| Formula | Symmetry | Case | Functional | Volume [Å³/atom] |
|---|---|---|---|---|
| FeB-type titanium monosilicide | Pnma | - | PET-OMAD-S (machine-learned potential) | 15 |
| GeSb2Se4 | I-4m2 | - | vdW-DF-C09 | 26 |
| Mn2Fe2PdNi11 intermetallic | Amm2 | - | SevenNet-l3i5 (machine-learned potential) | 11 |
| MgSiN2 | R3m | - | PBE+D3(BJ) | 11 |
| CdHgSTe | P3m1 | - | Stillinger-Weber (force field) | 29 |
| gamma-tin nitride | - | at a pressure of 6 GPa | LDA | 12 |
| Ga4Te2SeS | P3m1 | - | LDA | 26 |
| Cr3Re7 intermetallic | P3m1 | - | MACE-MPA-0 (machine-learned potential) | 14 |